Simulation summary

C replacing Ga near the interface of Si3N4 on the polar GaN surfaces (0.5 Å deep in GaN, interface 1, Ga-face (0001) GaN/Si3N4) was studied in HSE06 hybrid DFT (remark: one site in one model; shallow levels aren't counted; includes a wider rearrangement of the stack), where its stable charge with the Fermi level at the VBM of GaN equals 1 e and its stable charge with the Fermi level at the CBM of GaN equals -1 e.